Computed values

| Compound | Space group | System | Functional | Calculated energy separation between the highest filled and lowest empty states [eV] |
|---|---|---|---|---|
| Hg4Zn2Se3Te3 | Pm | - | r²SCAN+rVV10 | 0.000 |
| tetragonal Cu2S4SnZn | I-4, No. 82 | Zn-site Si, substitution level 1/4 | HSE06 | 0.000 |
| monoclinic Ge2La6Se3Si | C2/m, No. 12 | neutral Si-on-Ge antisite defect, 36-atom supercell | HSE06 | 0.000 |
| monoclinic AgIn2SbTe2 | Cm, No. 8 | In-site Ge, substitution level 1/12 | r²SCAN | 0.000 |